DFT results

Within r2SCAN on HSE06 geometries, the point defect Cl_O in monoclinic zirconium dioxide (space group P2_1/c, #14) (charge 0, spin 1/2, on the O site with 3 Zr at a mean 2.09 Å, about C1 symmetry, nucleus: Zr with 6 O at 2.10 to 2.27 Å and 1 Cl at 2.44 Å, with the most spin) (remark: not checked against measurements) is found to have an e²qQ/h (⁹¹Zr) of -22.5 MHz.